Calculated properties

Task: estimate the ωB97M-V//ωB97X-D3(BJ) result for the gas-phase dissociative ionization e⁻ + SF5 → SF4 + F⁺ + 2 e⁻ (remark: not checked against measurements).
Answer: thermochemical threshold at 0 K 19.02 eV

Q: What does rev-vdW-DF2 give for CH₃Cl* → CH₃* + Cl* on the Si-terminated NbSi₂(10-12) surface (remark: this method missed its lab check)?
A: The activation energy from the adsorbed reactant is 0.67 eV and the transition-state level on the energy profile, with the gas-phase reactant as zero is 0.25 eV.